Computed values

Ti4C3N [No. 221], wavelength: 633, thickness: 10 / r2SCAN, from the optical spectrum / plasma energy of the free electrons: 4.82 eV